Computed values

When Br on the Si face of 3C-SiC(111) at −2.5% strain is calculated with PBEsol (remark: counted from the hydrogen-terminated face), the added surface stress is -10.8 N/m.